CH3NHCH2 adsorbed on W(110) was studied in rev-vdW-DF2, where its minimum adsorbate–surface C–W distance equals 2.27 Å, its minimum adsorbate–surface N–W distance equals 2.23 Å, its d_max(C-H) within the adsorbate equals 1.13 Å, its d_max(C-N) within the adsorbate equals 1.50 Å and its r(N–H) within the adsorbate equals 1.03 Å.